HSEsol+SOC predicts that Zr3Zn4Si2 (P-62m) has a V/N of 16.2 A^3/atom.
r2SCAN predicts that Ni₅Ge (C2/m) ((100)-plane biaxial strain: -1%) has a V/N of 10.8 A^3/atom.
rev-vdW-DF2 predicts that NbPt4SSe9 (P3m1) has a V/N of 21.0 A^3/atom.
PBEsol gives ordered Rh₅Si₀.₅Ge₂.₅ (Pm) a V/N of 13.7 A^3/atom.
r2SCAN predicts that Pb₃ZnS₃Se (R3m) has a V/N of 24.4 A^3/atom.
r²SCAN+D3(BJ) gives C₆H₂B₂Cl₂Se₄ (P-1) ((001)-plane biaxial strain: -3%) a V/N of 18.6 A^3/atom.
HSE06 gives Cd₆S₂Se₃Te (Cm) ((001)-plane biaxial strain: +0.8%) a V/N of 29.0 A^3/atom.
HSE03 predicts that NiPd₅C₂ (C2) has a V/N of 12.5 A^3/atom.
PBEsol predicts that Mn3CoGa4 (P4/mmm) (-1% biaxial strain in the (110) plane) has a V/N of 12.5 A^3/atom.
PBEsol gives Hf₄N (Cmce) (pressurized to 2.5 GPa) a V/N of 17.6 A^3/atom.
r2SCAN predicts that Ru₅Rh (C2/m) ((001)-plane biaxial strain: -1.2%) has a V/N of 13.3 A^3/atom.
mBEEF predicts that TiRu₂MoN₄ (P-3m1) (pressurized to 9 GPa) has a V/N of 9.6 A^3/atom.
PET-MAD-S 1.6 (machine-learned potential) gives La₄Cu₄O₄SSe₃ (P4mm) (under uniaxial strain of +0.8% in the [110] direction) a V/N of 17.8 A^3/atom.
PET-OMAD-S (machine-learned potential) predicts that MgZn₅O₆ (C222) ((010)-plane biaxial strain: +0.8%) has a V/N of 11.9 A^3/atom.
HSE06 predicts that RuIr3 (Pm-3m) has a V/N of 13.8 A^3/atom.
HSE06 predicts that Ir₇RhNi₂ (P3m1) (under uniaxial strain of -1.5% in the [0001] direction) has a V/N of 13.3 A^3/atom.